The (101) surface of WSi (P4/nmm) (11.0 Å film) was studied in DFT-PBEsol, where its E_surf equals 2.9 J/m2.
the (100) monoclinic PtPdZn4 surface (#12) (4.1 Å thick film) was studied in DFT (r2SCAN), where its E_surf equals 1.1 J/m2.
The (110) surface of Pt5Cu4 (I4/mmm) (11.4 Å film) was studied in DFT (r2SCAN), where its E_surf equals 1.9 J/m2.
Within hybrid DFT (HSE06), the (100) surface of W2Al5 (P4/mbm) (13.7 Å film) (remark: doubtful: it includes the strain energy of another functional's geometry) is found to have an E_surf of 2.3 J/m2.
Within hybrid DFT (HSE06), the (100) surface of BaMnPF (P4/nmm) (3.9 Å film) (remark: doubtful: it includes the strain energy of another functional's geometry) is found to have an E_surf of 0.8 J/m2.
The (001) surface of Zr6N2O (Pnnm) (19.5 Å film) was studied in hybrid DFT (HSE06) (remark: doubtful: it includes the strain energy of another functional's geometry), where its E_surf equals 2.2 J/m2.
the (11-20) trigonal CaAg2S2 surface (#164) (10.3 Å thick film) was studied in PET-OMat-S (machine-learned potential), where its E_surf equals 0.5 J/m2.
Within r²SCAN+rVV10, the (001) surface of CaNiIn2 (Cmcm) (15.0 Å film) (remark: doubtful: it includes the strain energy of another functional's geometry) is found to have an E_surf of 1.4 J/m2.
The (001) surface of Ca2MgO3 (Immm) (4.9 Å film) was studied in r²SCAN+D4, where its E_surf equals 1.8 J/m2.
Within vdW-DF3-opt2, the (11-20) rhombohedral BaRh2In surface (#166) (9.2 Å thick film) (remark: doubtful: it includes the strain energy of another functional's geometry) is found to have an E_surf of 1.1 J/m2.
The (110) surface of AuO (P21/c) (14.0 Å film) was studied in DFT (LDA) (remark: doubtful: it includes the strain energy of another functional's geometry), where its E_surf equals 1.3 J/m2.
the (100) monoclinic Mo3Al8 surface (#12) (9.0 Å thick film) was studied in HSEsol (remark: doubtful: it includes the strain energy of another functional's geometry), where its E_surf equals 2.7 J/m2.
Within MS0, the (11-20) hexagonal ZrAgAl surface (#194) (9.1 Å thick film) (remark: doubtful: it includes the strain energy of another functional's geometry) is found to have an E_surf of 1.6 J/m2.
Within DFT-PBEsol, the (110) tetragonal Fe2IrAl3 surface (#123) (6.2 Å thick film) is found to have an E_surf of 2.4 J/m2.
Within HSE12s, the (010) monoclinic CaNb2O6 surface (#12) (7.6 Å thick film) (remark: doubtful: it includes the strain energy of another functional's geometry) is found to have an E_surf of 0.9 J/m2.
the (001) orthorhombic ordered Rb0.5Li0.5Br surface (#71) (7.7 Å thick film) was studied in DFT-PBEsol, where its E_surf equals 0.2 J/m2.